{"formula": "ordered Mg0.5Zn0.5Al2", "sg": "Pmmm, No. 47", "xc": "r2SCAN", "ε2 at 3 eV excluding the intraband (Drude) term": 8.0, "ε2 at 5 eV excluding the intraband (Drude) term": 1.3}
{"formula": "Ti3Al4C6", "sg": "R-3m, No. 166", "xc": "r2SCAN", "ε2 at 0.5 eV excluding the intraband (Drude) term": 6.9, "ε2 at 0.75 eV excluding the intraband (Drude) term": 15, "ε2 at 1 eV excluding the intraband (Drude) term": 13, "ε2 at 1.25 eV excluding the intraband (Drude) term": 21, "ε2 at 1.5 eV excluding the intraband (Drude) term": 16, "ε2 at 2 eV excluding the intraband (Drude) term": 7.0}